{"formula": "amorphous In-Zn oxide (In:Zn = 1:5)", "case": "Zn atom (with a share of the trapped electrons; neighbours O at 1.91 and 2.03 Å; nearest metal Zn at 2.34 Å; 2.6 Å from the defect) at interstitial H (charge -1; as a hydroxyl; nearest metals Zn at 2.3 Å, Zn at 2.3 Å, Zn at 2.6 Å, In at 2.6 Å and In at 2.6 Å)", "xc": "r2SCAN meta-GGA", "remark": "not checked against measurements; a learned potential made the glass; metals trap two of the electrons, and in HSE06 such forms are almost never as stable as charge +1; without the cell's charged background, about 0.2 eV higher per unit of positive charge; with the core hole its sign may differ", "initial-state ΔBE(Zn 1s) vs. the Zn mean in the defect-free film [eV]": 1.41, "ΔE_B(Zn 1s, initial state) with respect to the same site in the defect-free cell [eV]": 0.93}